First-principles data

compound	space group	case	theory	remark	result	experiment
rhombohedral tungsten disulfide	-	freestanding sheet, 2-layer stack	HSE	doubtful	E_vac − E_CBM 3.64 eV	-
trigonal Ga₂NP	P3m1	-	PET-OMAD-S (machine-learned potential)	-	bulk modulus 108 GPa	-
In3AlAs3Sb	R3m	-	GGA-PBEsol	-	a-axis length 4.307 angstrom; c lattice constant 42.45 angstrom	-
alpha-chromium	-	(111) surface plane, 6.5 Å thick	WC	-	work function 4.32 eV	Cr (Im-3m): work function 4.58 eV (zero-temperature intercept of linear fit in T)
orthorhombic WPtPd	Imm2	(100) surface plane, 6.9 Å thick	r²SCAN	doubtful: it includes the strain energy of another functional's geometry	surface energy σ 2.62 J m⁻²	-
rhombohedral WMoC	R3m	(112̄0) surface plane, 4.5 Å thick	GGA-PBE	-	D(E) averaged from about 0.2 eV below to about 0.2 eV above E_F 0.976 states/eV per atom	-
wurtzite aluminum nitride	P6₃mc	neutral missing aluminum atom, (0001)-oriented, in-plane biaxial strain of +1%, supercell size 36 atoms	GGA-PBEsol	-	theoretical largest gap near E_F 3.180 eV; theoretical energy separation between the highest filled and lowest empty states 0.301 eV	undoped AlN (wurtzite, P63mc): band gap 6.28 eV (300 K)
orthorhombic WMo₂Si₆	C222	(001) surface plane, 19.7 Å thick	GGA-PBE	-	work function 4.19 eV	-
MnWO4	P2/c	(001) surface, 7.5 Å film	GGA-PBEsol	-	magnetic moment 0.83 Bohr magnetons per atom	-
trigonal TaSnSe₄	P3̄m1	neutral selenium antisite on the tin site, 24-atom simulation cell	GGA-PBE	-	D(E) averaged from about 0.4 eV below to about 0.4 eV above E_F 0.315 states/eV per atom	-
trigonal MgHgZnS₃	P3m1	(112̄0) surface plane, 7.9 Å thick	HSE06@PBE	-	theoretical minimum direct band gap 2.849 eV	-
rhombohedral Be₃CdS₂Te₂	R3m	neutral missing cadmium atom, 32-atom simulation cell	GGA-PBE	doubtful	cell spin magnetic moment 0.193 μ_B; maximum local spin moment 0.029 μ_B	-
In2GaAsSb2	P3m1	-	PET-MAD-S 1.6 (machine-learned potential)	-	ΔH_f -0.27 eV atom⁻¹	-
tetragonal In₃P₂As	I4/mmm	substitutional lead impurity at the indium site (next to 4 As and 2 P), x_Pb = 6.67%	r²SCAN	-	D(E) averaged from about 0.4 eV below to about 0.4 eV above E_F 0.458 states/eV per atom	-
anatase-type zirconia	I4₁/amd	substitutional hafnium impurity at the zirconium site, 1/18 substitution	MACE-MPA-0 (machine-learned potential)	-	substitution energy E_sub -0.67 eV	-
Ag3O4	P21/c	(010) surface, 4.6 Å film	GGA-PBEsol	-	surface energy σ 1.05 J m⁻²	-